Calculated properties

* thermal ALD of Ir on Ir(211) from Ir(MeCp)(cod), then H2, doses: 10 Pa for 2 s then 100 Pa for 10 s, with 5 s purges, cod: 1,5-cyclooctadiene: a mean-field microkinetic model on optB88-vdW//rev-vdW-DF2 (worse than guessing on published processes) (remark: this model missed its lab check; every site acts as a step edge in the model; the precursor already loosens a ligand as it lands; the model has no sink for the precursor's carbon, so any that stays limits growth; self-limited growth) net Ir growth per cycle (400 °C) 1.4 atoms/nm²
* CF₄/β-Si₃N₄(0001) with 6.0 NH₂ and 6.0 NH per nm², molecularly adsorbed at 0.67 per nm²: HSE06-D3//r2SCAN+rVV10 (remark: not checked against measurements) adsorption energy (negative if bound) -0.14 eV
* interstitial oxygen in amorphous indium gallium zinc oxide (In:Ga:Zn = 1:4:1), peroxide dumbbell when relaxed at charge 0, O–Ga bonds of 1.95/2.09 Å at one end and 1.92/1.96 Å at the other, εF at CBM, vs. ½O₂: DFT (r2SCAN) (remark: a learned potential made the glass; not checked against measurements, and a related check on crystals missed; one site in one model) formation energy (charge 0) 1.19 eV, formation energy (charge -2) -1.40 eV
* single W atom on free-standing monolayer 1H-MoSe₂ with one Se of the top layer substituted by O: r2SCAN+rVV10 (remark: this method missed its lab check; the top is a crossing of two electronic states) energy relative to the free atom (at the transition state for passing through) -1.42 eV, energy relative to bulk W (at the transition state for passing through) 6.94 eV, energy relative to an adatom on the pristine sheet (at the transition state for passing through) 0.17 eV
* P42/mnm SnO₂ containing 5.7×10²⁰ Ta atoms/cm³ in place of 2.08% of the Sn atoms, periodically repeated neutral dopants, lattice constants fixed at the undoped r2SCAN values, no SOC: LAK on r2SCAN geometries (remark: not checked against measurements) band velocity relative to the undoped band's (corrected for the array's band folding, at the Fermi surface) 0.98, spectral weight kept by the unfolded band (at the Fermi surface) 98 %, share of the band on Ta (at the Fermi surface) 0.3 %, share of the band on the replaced atom before doping (at the Fermi surface) 1.2 %
* amorphous SiO₂ with 4.1 OH groups/nm², Cl atom (bonded to Nb; Cl-Nb 2.33 Å; one of 4 alike) of intact adsorbed NbCl5, surface concentration Γ = 0.69 nm⁻²: HSE06 ΔSCF on r2SCAN+rVV10 geometries (remark: its lab check passed, but had no case like this; one small patch, and a learned potential made the glass; the surface is metastable, as it has a lower form) core-level Cl 2p3/2 binding energy (from the vacuum level of the adsorbate-free surface, calibrated to one measured line) 204.53 eV
* InGaZnO₄ in the amorphous phase, O atom (bonded to 1 In and 2 Ga; 3.47 Å from the defect) at interstitial H (charge -1; as H on metal; nearest metals Ga at 1.8 Å, In at 2.0 Å, Zn at 2.3 Å, Ga at 2.9 Å and In at 3.2 Å): HSE06 on r2SCAN geometries (remark: such values missed their lab check; a learned potential made the glass; usually not the lowest form at this charge; includes a lasting rearrangement of the glass) quadrupole coupling C_Q of ¹⁷O 5.90 MHz
* graphite (0001) substrate, one impact of a neutral 5 eV Ar atom, target at 0 K, bombarded at 45° to the normal, line of incidence 1.42 and 0.43 Å from two C atoms in the top surface plane, when the incident particle experiences the largest force: RPBE on r2SCAN geometries (remark: not checked against measurements; one trajectory, not a mean) potential energy (relative to the slab at rest and the projectile far away) 2.03 eV